Simulation summary

| Crystal | Case | Method | Remark | Shortest lattice parameter [Å] | Intermediate unit-cell dimension [Å] | Lattice constant along the longest crystallographic axis [Å] | V_f.u. [Å3] | Maximum atomic displacement from ideal positions [Å] |
|---|---|---|---|---|---|---|---|---|
| anatase TiO₂ co-doped with 1 In and 1 V on Ti sites per 16 formula units | lowest-energy configuration found, zero stress, space group P1 | r2SCAN+rVV10 | not checked against measurements | 3.783 | 3.789 | 9.628 | 34.51 | 0.38 |
| (Zn, Ta) co-doped TiO₂ in the α-PbO₂ structure (4 Zn and 8 Ta on Ti sites per 12 f.u.) | most stable of the configurations tested, unstressed P1̄ structure | r2SCAN+rVV10 | not checked against measurements; the α-PbO2-type cell's phonons weren't tested | 4.692 | 5.059 | 5.690 | 33.76 | 0.16 |
| anatase TiO₂ co-doped with 2 Sc and 1 Mo on Ti sites per 16 formula units | most stable of the configurations tested, unstressed P4̄m2 structure | r2SCAN+rVV10 | not checked against measurements | 3.796 | 3.796 | 9.673 | 34.85 | 0.13 |